{"formula": "AlNbO4", "sg": "Pbcn", "xc": "MACE-MPA-0 (machine-learned potential)", "K_0 [GPa]": 208}